Computed values

Compound, Symmetry, System, Functional, Remark, γ_surf [J m-2]
titanium tantalum tin carbide Ti7Ta8SnC16, P-1, (001) surface plane, r²SCAN, -, 1.87
ScNi12Sn3, P4/mmm, (112) surface, r²SCAN, -, 1.78
lead selenide PbSe2, I4/mcm, (112) surface plane, GGA-PBEsol, perhaps lowered by a distortion, 0.33
(211)-oriented FeB-type NiY surface, Pnma, without spin polarization, r²SCAN, -, 1.30